formula, case, theory, remark, result
"hydroxylated monoclinic HfO2(001), with 7.6 bridging OH per nm², then modified (OH replaced by Br: 5.7 per nm²)", "recoil ejection of HfBr from the surface, collective outward surface-normal recoil of 15.82 eV on HfBr with its co-shared ligands, 4 Hf-O, 1 Hf-Br and 1 Br-Hf substrate bonds, Hf 2.67 Å below the highest atom, 1.06 nm² cell, 0 K, one trajectory, ejecta = kicked atoms and ligands that came along, less those that separated", r²SCAN molecular dynamics, "may be off, as the trajectory didn't conserve energy well", decelerating force on the departing fragment at 16.3 fs 5.75 eV/Å; decelerating force on the departing fragment at 31.3 fs 6.20 eV/Å; decelerating force on the departing fragment at 50.8 fs 4.99 eV/Å; decelerating force on the departing fragment at 71.8 fs 4.19 eV/Å; decelerating force on the departing fragment at 98.8 fs 2.91 eV/Å; decelerating force on the departing fragment at 128.8 fs 2.51 eV/Å
"rearranged form of amorphous InGaZnO4 with OH, then modified (added HF: 0.9 per nm²)", "recoil ejection of GaF from the surface, kick along the outward normal to the group GaF as a whole, which has 4 Ga-O bonds to the surface and whose Ga lies 1.70 Å below the highest atom, 1.16 nm² cell at 0 K, one trajectory after a recoil of 13.96 eV, the departing fragment being the kicked atoms with any ligands that hung on them, less any that have broken away", r²SCAN molecular dynamics, a learned potential made the glass, decelerating force on the departing fragment at 95.8 fs 2.71 eV/Å; decelerating force on the departing fragment at 122.51 fs -0.10 eV/Å; decelerating force on the departing fragment at 148.01 fs -1.07 eV/Å; decelerating force on the departing fragment at 170.51 fs 1.20 eV/Å; decelerating force on the departing fragment at 196.01 fs -0.53 eV/Å
initially clean Al(111) with 14.5 Cl atoms added per nm², "recoil ejection of Cl from the surface, kick along the outward normal to the Cl atom, which has 1 Cl-Al bond to the surface and is outermost, 0.83 nm² cell at 0 K, one trajectory after a recoil of 4.307 eV, the departing fragment being the kicked atoms with any ligands that hung on them, less any that have broken away", r²SCAN molecular dynamics, -, decelerating force on the departing fragment at 254.03 fs 2.86 eV/Å; decelerating force on the departing fragment at 347.09 fs 2.06 eV/Å
"fluorinated rutile GeO2(110), with 5.6 terminal F and 5.6 bridging F per nm²", "recoil ejection of GeF from the surface, kick along the outward normal to the group GeF as a whole with ligands that it shared with its neighbours, which has 4 Ge-O, 1 Ge-F and 1 F-Ge bonds to the surface and whose Ge lies 1.96 Å below the highest atom, 1.07 nm² cell at 0 K, one trajectory after a recoil of 18.0 eV, the departing fragment being the kicked atoms with any ligands that hung on them, less any that have broken away", r²SCAN molecular dynamics, -, decelerating force on the departing fragment at 8.77 fs 8.50 eV/Å; decelerating force on the departing fragment at 18.69 fs 6.40 eV/Å; decelerating force on the departing fragment at 30.06 fs 5.15 eV/Å; decelerating force on the departing fragment at 42.26 fs 4.65 eV/Å; decelerating force on the departing fragment at 57.77 fs 4.42 eV/Å; decelerating force on the departing fragment at 79.45 fs 1.16 eV/Å
initially clean Mo(110) with 28.6 H atoms added per nm², "recoil ejection of MoH2 from the surface, kick along the outward normal to the group MoH2 as a whole, which has 6 Mo-Mo and 5 Mo-H bonds to the surface and whose Mo lies 1.59 Å below the highest atom, 0.84 nm² cell at 0 K, one trajectory after a recoil of 6.639 eV, the departing fragment being the kicked atoms with any ligands that hung on them, less any that have broken away", r²SCAN molecular dynamics, -, decelerating force on the departing fragment at 193.99 fs -0.18 eV/Å
H/Si0.5Ge0.5(100)-(2×1) (1 H per dimer atom) + HCl (4.9 nm⁻²), "recoil ejection of Cl from the surface, kick along the outward normal to the Cl atom, which has 1 Cl-Si bond to the surface and is outermost, 1.22 nm² cell at 0 K, one trajectory after a recoil of 4.294 eV, the departing fragment being the kicked atoms with any ligands that hung on them, less any that have broken away", r²SCAN molecular dynamics, -, decelerating force on the departing fragment at 10.64 fs 2.02 eV/Å; decelerating force on the departing fragment at 23.37 fs 2.51 eV/Å; decelerating force on the departing fragment at 38.77 fs 2.66 eV/Å; decelerating force on the departing fragment at 80.57 fs -1.61 eV/Å; decelerating force on the departing fragment at 131.17 fs 1.22 eV/Å